First-principles data

Task: estimate the r²SCAN result for Ca_Ba in BaAu5 in P6/mmm (1 in every 6 substituted).
Answer: average bond length at the dopant site (18 nearest neighbors) 3.532 Å and relative change in mean atomic volume -1.286 %